Relaxed structures from a DFT study of Au on Ga's site at the As core of the perfect 60° dislocation in GaAs (F-43m)

They can include metastable forms and reference structures, such as a clean host or a free molecule. Learned potentials proposed many of the starting structures, and made any amorphous part.

The defect in the dipole's cell (As288AuGa287, charge +1, net moment 1 μB), relaxed in r2SCAN:
576
Lattice="18.9511 -19.7375 -0.8986 22.6495 19.7375 0.508 0 0 16.0337" pbc="T T T"
As 24.822 -0.431 -0.229
As 16.06 -3.757 0.028
As 23.018 -3.706 0.002
Ga 18.305 -2.885 -0.035
Ga 25.324 -2.867 0.009
As 20.879 -6.992 0.148
Ga 23.184 -6.169 0.132
As 20.649 -16.862 0.201
Ga 23.025 -16.024 0.201
As 23.191 -13.558 0.229
As 25.609 -10.27 0.228
Ga 20.93 -9.452 0.211
As 27.961 -6.917 0.204
Ga 16.266 -6.198 0.2
As 30.339 -3.433 0.184
Ga 16.126 -16.048 0.258
As 16.283 -13.598 0.313
Ga 25.55 -12.758 0.255
Ga 18.581 -12.744 0.254
As 18.629 -10.288 0.251
Ga 27.953 -9.434 0.274
Ga 30.302 -5.989 0.27
Ga 11.642 -3.072 0.33
Ga 14.076 -9.51 0.369
As 14.025 -7.092 0.371
As 11.16 -0.691 0.393
As 11.782 -10.286 0.5
Ga 32.878 -2.738 0.489
Ga 9.47 -6.366 0.619
As 7.159 -7.051 0.722
As 40.439 -0.443 0.654
As 33.502 -0.318 0.732
Ga 35.912 0.444 0.686
As 9.459 -3.98 0.774
As 36.461 2.865 0.831
Ga 5.142 -2.852 0.896
Ga 1.214 0.438 1.035
Ga 32.139 3.969 1.004
Ga 34.444 7.044 0.953
As 5.73 -0.44 1.07
Ga 8.157 0.362 1.081
As 29.904 3.111 1.14
As 32.132 6.358 1.055
As 8.828 2.767 1.152
Ga 27.563 7.074 1.238
Ga 29.814 10.278 1.16
Ga 11.356 3.471 1.294
As 11.317 6.015 1.263
Ga 13.655 6.932 1.334
As 13.659 9.45 1.278
As 27.522 9.494 1.254
Ga 16.005 10.274 1.349
Ga 22.976 10.279 1.349
Ga 25.33 13.586 1.339
Ga 25.444 3.742 1.41
As 18.407 6.154 1.41
As 25.314 6.187 1.351
Ga 20.714 6.983 1.403
As 20.671 9.443 1.375
As 23.028 12.735 1.378
As 16.066 12.761 1.352
Ga 18.427 13.556 1.395
As 25.485 16.04 1.427
As 16.252 2.838 1.474
As 23.208 2.86 1.504
Ga 18.556 3.69 1.497
As 18.623 16.02 1.454
Ga 20.998 16.86 1.461
As 14.439 -0.536 1.585
As 21.345 -0.439 1.741
Ga 16.674 0.389 1.669
Ga 23.608 0.421 1.727
As 28.275 -0.356 1.771
As 19.508 -3.718 1.989
Ga 14.929 -2.941 2.034
Ga 21.786 -2.879 1.967
Ga 19.701 -6.172 2.14
As 26.61 -3.654 2.055
Ga 28.953 -2.768 2.116
Ga 30.27 0.905 2.063
As 17.204 -16.895 2.247
Ga 19.535 -16.024 2.21
As 19.712 -13.567 2.249
Ga 22.037 -12.73 2.23
As 22.097 -10.267 2.216
Ga 24.424 -9.447 2.218
As 17.425 -7.016 2.203
As 24.393 -6.973 2.151
Ga 26.719 -6.133 2.182
Ga 15.188 -12.755 2.33
As 15.213 -10.326 2.35
As 29.119 -10.315 2.298
Ga 17.487 -9.465 2.258
As 31.477 -6.885 2.306
As 12.752 -3.885 2.321
Ga 12.875 -6.297 2.38
Ga 10.64 -9.525 2.533
Ga 33.855 -6.121 2.451
As 34.014 -3.637 2.501
As 10.61 -7.125 2.594
Ga 36.45 -2.863 2.563
As 36.969 -0.434 2.678
Ga 39.351 0.413 2.662
Ga 6.073 -6.211 2.752
Ga 8.452 -3.09 2.82
Ga 32.573 0.729 2.781
As 6.153 -3.777 2.86
Ga 35.463 3.787 2.855
As 35.54 6.209 2.935
As 2.276 -0.417 3.04
As 33.173 3.084 2.976
As 9.064 -0.723 3.124
Ga 4.655 0.44 3.063
As 5.203 2.868 3.105
Ga 7.645 3.629 3.147
Ga 30.997 7.112 3.083
As 30.966 9.514 3.141
Ga 28.762 3.903 3.162
As 7.758 6.118 3.167
As 28.719 6.31 3.224
Ga 10.137 6.895 3.246
As 12.667 2.71 3.335
As 24.114 9.454 3.346
Ga 12.488 10.323 3.26
Ga 26.395 10.303 3.275
As 26.425 12.739 3.326
As 26.598 2.914 3.42
Ga 14.992 3.642 3.437
As 14.88 6.125 3.36
As 21.883 6.16 3.412
Ga 17.209 6.969 3.401
Ga 24.163 7.006 3.36
As 17.181 9.444 3.362
Ga 19.511 10.263 3.379
As 19.572 12.727 3.396
Ga 21.901 13.56 3.392
Ga 24.421 16.888 3.445
Ga 13.147 0.248 3.481
As 19.765 2.859 3.524
Ga 22.04 3.705 3.494
As 22.091 16.018 3.46
As 17.893 -0.447 3.718
Ga 20.156 0.413 3.714
Ga 27.041 0.499 3.72
As 24.819 -0.431 3.773
As 23.023 -3.706 3.996
Ga 18.344 -2.883 3.977
Ga 25.326 -2.867 4.01
Ga 23.185 -6.169 4.137
As 16.107 -3.756 4.052
As 20.64 -16.859 4.208
Ga 23.013 -16.013 4.203
As 23.186 -13.549 4.235
As 25.606 -10.265 4.234
Ga 20.931 -9.454 4.216
As 20.881 -6.993 4.151
As 27.96 -6.917 4.212
Ga 16.275 -6.202 4.207
As 30.338 -3.433 4.194
Ga 16.127 -16.053 4.266
As 16.284 -13.603 4.319
Ga 25.546 -12.752 4.256
Ga 18.582 -12.748 4.261
As 18.631 -10.292 4.255
Ga 27.953 -9.434 4.279
As 14.034 -7.107 4.347
Ga 30.301 -5.989 4.278
Ga 11.65 -3.066 4.337
Ga 14.083 -9.524 4.363
As 11.158 -0.692 4.428
As 11.787 -10.295 4.513
Ga 32.878 -2.737 4.499
Ga 9.475 -6.377 4.632
As 7.162 -7.055 4.731
As 40.415 -0.442 4.659
As 33.504 -0.317 4.742
Ga 35.916 0.444 4.697
As 9.472 -3.991 4.771
As 36.461 2.867 4.841
Ga 5.165 -2.862 4.888
Ga 1.175 0.446 5.034
Ga 32.139 3.966 5.012
Ga 34.446 7.037 4.963
As 5.701 -0.442 5.081
Ga 8.126 0.339 5.097
As 29.903 3.108 5.148
As 32.132 6.354 5.063
As 8.816 2.747 5.161
Ga 27.565 7.073 5.246
Ga 29.817 10.274 5.169
Ga 11.346 3.448 5.291
As 11.316 5.999 5.273
Ga 13.652 6.927 5.339
As 13.657 9.446 5.285
As 27.524 9.493 5.263
Ga 25.33 13.583 5.347
Ga 25.448 3.744 5.419
As 18.406 6.152 5.418
As 25.316 6.188 5.359
Ga 20.714 6.982 5.412
As 20.67 9.442 5.384
Ga 16.003 10.272 5.357
Ga 22.975 10.278 5.358
As 23.027 12.734 5.387
As 16.063 12.759 5.361
Ga 18.423 13.555 5.402
As 25.5 16.036 5.429
As 16.252 2.833 5.481
As 23.213 2.863 5.512
Ga 18.558 3.688 5.505
As 18.614 16.018 5.463
Ga 20.985 16.859 5.469
As 14.429 -0.541 5.619
Ga 16.676 0.383 5.682
Ga 23.624 0.425 5.737
As 21.369 -0.438 5.753
As 28.271 -0.357 5.778
As 19.554 -3.719 5.988
Ga 14.96 -2.94 6.048
Ga 21.82 -2.878 5.971
Ga 19.711 -6.175 6.147
As 26.604 -3.654 6.064
Ga 28.949 -2.768 6.125
Ga 30.268 0.902 6.07
Ga 19.535 -16.024 6.222
Ga 22.036 -12.73 6.241
As 22.094 -10.265 6.226
Ga 24.422 -9.447 6.227
As 17.436 -7.024 6.206
As 24.39 -6.972 6.16
Ga 26.717 -6.133 6.189
As 17.203 -16.892 6.26
As 19.711 -13.566 6.261
Ga 15.191 -12.759 6.336
As 29.118 -10.315 6.304
Ga 17.493 -9.472 6.264
As 31.477 -6.885 6.314
As 12.805 -3.951 6.256
As 15.218 -10.332 6.35
Ga 12.896 -6.355 6.365
Ga 10.642 -9.532 6.546
Ga 33.855 -6.122 6.46
As 34.014 -3.638 6.511
As 10.616 -7.133 6.607
Ga 36.449 -2.864 6.575
As 36.971 -0.434 6.69
Ga 39.355 0.414 6.68
Ga 6.075 -6.221 6.761
Ga 8.465 -3.125 6.832
Ga 32.571 0.73 6.79
As 6.158 -3.786 6.865
Ga 35.463 3.788 6.867
As 35.54 6.211 6.949
As 2.23 -0.414 7.034
Ga 4.579 0.458 7.035
As 33.172 3.085 6.986
As 5.186 2.874 7.103
Ga 7.628 3.645 7.138
Ga 30.998 7.109 7.092
As 30.967 9.51 7.15
As 8.986 -0.735 7.181
Ga 28.762 3.902 7.171
As 7.75 6.128 7.167
As 28.719 6.308 7.232
Ga 10.131 6.896 7.246
Ga 12.487 10.322 7.267
Ga 26.396 10.301 7.284
As 26.426 12.737 7.334
As 12.665 2.723 7.366
As 26.598 2.914 7.429
Ga 15.006 3.649 7.449
As 14.88 6.128 7.368
As 21.886 6.162 7.421
Ga 17.212 6.97 7.409
Ga 24.165 7.007 7.368
As 17.18 9.445 7.37
As 24.115 9.455 7.354
Ga 19.511 10.263 7.388
As 19.57 12.727 7.404
Ga 21.898 13.559 7.399
Ga 24.415 16.885 7.438
As 19.771 2.863 7.532
Ga 22.046 3.708 7.501
As 22.086 16.017 7.463
Ga 13.307 0.326 7.593
As 17.916 -0.444 7.721
Ga 20.174 0.419 7.719
Ga 27.044 0.499 7.732
As 24.823 -0.431 7.787
As 16.189 -3.766 8.016
As 23.019 -3.705 8.018
Ga 18.404 -2.876 7.969
Ga 25.324 -2.867 8.026
Ga 23.184 -6.168 8.148
As 20.643 -16.86 8.221
Ga 23.016 -16.019 8.217
As 23.186 -13.553 8.247
As 25.605 -10.266 8.243
Ga 20.93 -9.452 8.228
As 20.879 -6.991 8.165
As 27.959 -6.916 8.219
Ga 16.288 -6.214 8.21
As 30.337 -3.433 8.202
As 11.259 -0.888 8.242
Ga 16.127 -16.047 8.278
As 16.282 -13.595 8.333
Ga 25.546 -12.754 8.267
Ga 18.581 -12.745 8.272
As 18.628 -10.289 8.269
Ga 27.952 -9.434 8.286
As 14.051 -7.125 8.348
Ga 30.301 -5.989 8.286
Ga 11.727 -3.293 8.305
Ga 14.093 -9.535 8.368
As 11.789 -10.282 8.532
Ga 32.877 -2.738 8.508
As 7.163 -7.062 8.74
Ga 9.478 -6.393 8.654
As 40.427 -0.442 8.678
Ga 35.915 0.444 8.706
As 9.482 -4.006 8.798
As 33.504 -0.318 8.75
As 36.462 2.866 8.85
Ga 5.146 -2.863 8.878
As 5.605 -0.423 9.039
Ga 32.14 3.97 9.023
Ga 34.445 7.047 8.977
Ga 1.195 0.443 9.064
Ga 7.956 0.397 9.061
As 32.133 6.359 9.075
As 8.782 2.761 9.151
As 29.903 3.113 9.159
Ga 29.817 10.268 9.178
Ga 11.328 3.468 9.312
As 11.307 6.01 9.28
Ga 13.652 6.927 9.349
Ga 27.565 7.072 9.255
As 13.656 9.446 9.294
As 27.524 9.491 9.272
Ga 25.448 3.743 9.428
As 18.411 6.161 9.427
As 25.316 6.187 9.369
Ga 20.719 6.987 9.42
As 20.672 9.446 9.392
Ga 16.003 10.271 9.366
Ga 22.977 10.279 9.366
As 23.026 12.735 9.393
As 16.063 12.759 9.369
Ga 18.424 13.555 9.412
Ga 25.329 13.584 9.352
As 25.485 16.039 9.428
As 16.266 2.849 9.493
As 23.212 2.861 9.521
Ga 18.571 3.7 9.514
As 18.619 16.019 9.472
Ga 20.993 16.859 9.48
As 14.507 -0.516 9.657
Ga 16.738 0.412 9.691
Ga 23.621 0.423 9.749
As 21.364 -0.438 9.769
As 28.274 -0.355 9.789
As 19.528 -3.715 10.026
Ga 15.077 -2.939 9.991
Ga 21.803 -2.879 9.996
As 26.606 -3.654 10.075
Ga 28.95 -2.768 10.134
Ga 30.27 0.906 10.081
Ga 19.536 -16.023 10.234
As 22.094 -10.266 10.236
Ga 24.422 -9.447 10.237
As 17.43 -7.018 10.225
As 24.391 -6.972 10.17
Ga 19.706 -6.172 10.16
Ga 26.717 -6.133 10.199
As 12.98 -3.967 10.222
As 17.204 -16.891 10.27
As 19.711 -13.565 10.271
Ga 22.037 -12.731 10.252
As 29.118 -10.31 10.312
Ga 17.489 -9.466 10.278
As 31.477 -6.884 10.322
Ga 15.189 -12.747 10.352
As 15.211 -10.317 10.375
Ga 12.936 -6.352 10.379
Ga 33.856 -6.121 10.469
As 34.015 -3.637 10.519
Ga 10.646 -9.492 10.566
As 10.636 -7.085 10.639
Ga 36.452 -2.863 10.583
As 36.971 -0.434 10.7
Ga 39.354 0.415 10.691
Ga 6.063 -6.232 10.766
Ga 8.405 -3.102 10.83
As 11.156 -1.033 10.762
Ga 32.572 0.73 10.798
As 6.117 -3.802 10.858
Ga 35.464 3.787 10.874
As 8.8 -0.675 11.043
As 33.174 3.084 10.994
As 35.543 6.209 10.955
As 2.273 -0.416 11.063
Ga 4.647 0.448 11.098
As 5.197 2.874 11.121
Ga 31.003 7.123 11.104
Ga 7.633 3.643 11.154
Ga 28.764 3.909 11.181
As 7.753 6.128 11.181
As 28.724 6.317 11.242
As 30.976 9.527 11.162
Ga 10.13 6.904 11.259
Ga 12.488 10.324 11.276
Ga 26.393 10.297 11.292
As 26.417 12.731 11.341
As 12.647 2.749 11.378
As 26.6 2.918 11.438
As 14.878 6.128 11.377
As 21.884 6.16 11.43
Ga 17.212 6.97 11.418
Ga 24.164 7.004 11.377
As 17.181 9.445 11.379
As 24.112 9.452 11.363
Ga 19.512 10.263 11.397
As 19.572 12.728 11.413
Ga 21.902 13.561 11.408
Ga 13.136 0.319 11.514
As 19.769 2.86 11.543
Ga 15.004 3.647 11.461
Ga 22.044 3.706 11.511
As 22.095 16.018 11.473
Ga 24.427 16.888 11.454
As 17.905 -0.445 11.745
Ga 20.167 0.415 11.738
Ga 27.044 0.501 11.74
As 24.823 -0.43 11.797
As 23.02 -3.706 12.03
Ga 18.349 -2.883 12.016
Ga 25.325 -2.866 12.035
As 16.112 -3.753 12.081
As 20.646 -16.861 12.23
Ga 23.02 -16.019 12.232
Ga 20.93 -9.452 12.238
As 20.878 -6.991 12.175
As 27.96 -6.916 12.229
Ga 16.276 -6.201 12.228
Ga 23.184 -6.169 12.159
As 30.338 -3.433 12.211
Au 11.689 -3.162 12.157
Ga 16.127 -16.046 12.287
As 16.282 -13.594 12.343
As 23.188 -13.554 12.256
Ga 25.547 -12.754 12.279
Ga 18.582 -12.744 12.282
As 18.628 -10.288 12.279
As 25.607 -10.267 12.253
Ga 27.952 -9.432 12.297
Ga 30.302 -5.988 12.295
Ga 14.084 -9.508 12.397
As 14.034 -7.092 12.401
As 11.791 -10.289 12.534
Ga 32.879 -2.737 12.516
As 7.191 -7.013 12.748
Ga 9.497 -6.248 12.666
As 40.432 -0.442 12.685
Ga 35.915 0.444 12.715
As 33.504 -0.317 12.759
As 9.428 -3.839 12.859
Ga 5.173 -2.858 12.898
As 36.463 2.866 12.858
Ga 32.14 3.969 13.029
Ga 34.446 7.043 12.98
As 5.768 -0.436 13.078
Ga 1.2 0.441 13.072
Ga 8.202 0.4 13.145
As 32.134 6.358 13.082
As 8.832 2.797 13.171
As 29.903 3.111 13.166
Ga 29.832 10.307 13.186
Ga 11.358 3.507 13.347
As 11.315 6.034 13.291
Ga 27.571 7.087 13.263
As 13.66 9.453 13.302
As 27.537 9.511 13.28
Ga 25.45 3.748 13.436
As 18.404 6.149 13.436
As 25.321 6.194 13.377
Ga 13.66 6.937 13.36
Ga 20.713 6.98 13.429
As 20.67 9.442 13.401
Ga 16.007 10.276 13.375
Ga 22.975 10.278 13.374
As 23.029 12.736 13.403
As 16.066 12.762 13.378
Ga 18.427 13.557 13.42
Ga 25.332 13.587 13.363
As 25.503 16.043 13.441
As 16.246 2.835 13.501
As 23.214 2.864 13.53
Ga 18.556 3.684 13.521
As 18.622 16.02 13.48
Ga 20.996 16.86 13.488
As 14.352 -0.549 13.578
Ga 16.616 0.38 13.664
As 21.365 -0.438 13.778
As 28.272 -0.356 13.797
Ga 23.622 0.426 13.759
As 19.525 -3.717 14.038
Ga 14.846 -2.967 14.021
Ga 21.8 -2.879 14.004
As 26.606 -3.654 14.084
Ga 28.951 -2.768 14.143
Ga 30.268 0.905 14.088
Ga 19.537 -16.024 14.241
As 22.096 -10.267 14.244
Ga 24.423 -9.448 14.246
As 17.427 -7.015 14.235
As 24.392 -6.974 14.179
Ga 19.704 -6.173 14.171
Ga 26.718 -6.134 14.208
As 17.205 -16.893 14.277
As 19.712 -13.566 14.279
Ga 22.039 -12.731 14.261
As 29.119 -10.307 14.322
Ga 17.488 -9.463 14.287
As 31.478 -6.883 14.331
As 12.676 -3.921 14.322
Ga 15.187 -12.746 14.36
As 15.211 -10.316 14.386
Ga 12.882 -6.31 14.424
Ga 33.857 -6.12 14.477
As 34.017 -3.636 14.527
Ga 10.632 -9.516 14.553
As 10.607 -7.115 14.616
Ga 36.454 -2.863 14.591
As 36.973 -0.434 14.707
Ga 39.357 0.413 14.697
Ga 6.072 -6.209 14.777
Ga 32.571 0.731 14.806
As 6.111 -3.775 14.901
Ga 8.39 -3.061 14.897
Ga 35.464 3.788 14.882
As 33.173 3.085 15.002
As 35.541 6.21 14.962
As 9.074 -0.716 15.134
As 2.296 -0.417 15.059
Ga 4.682 0.434 15.087
As 5.21 2.868 15.127
Ga 30.996 7.114 15.108
Ga 7.646 3.642 15.179
Ga 28.761 3.905 15.187
As 7.758 6.127 15.191
As 28.718 6.312 15.249
As 30.962 9.516 15.167
Ga 10.134 6.908 15.276
Ga 12.49 10.326 15.286
Ga 26.396 10.304 15.299
As 12.668 2.721 15.37
As 26.598 2.915 15.446
As 14.881 6.13 15.387
As 21.883 6.158 15.437
Ga 17.211 6.971 15.427
Ga 24.163 7.005 15.384
As 17.182 9.446 15.387
As 24.115 9.454 15.37
Ga 19.512 10.264 15.405
As 19.574 12.729 15.421
As 26.424 12.74 15.35
Ga 21.903 13.561 15.417
Ga 13.149 0.255 15.515
As 19.761 2.857 15.55
Ga 14.992 3.648 15.466
Ga 22.038 3.702 15.518
As 22.099 16.019 15.481
Ga 24.433 16.889 15.462
As 17.858 -0.448 15.722
Ga 20.131 0.407 15.727
Ga 27.043 0.5 15.75
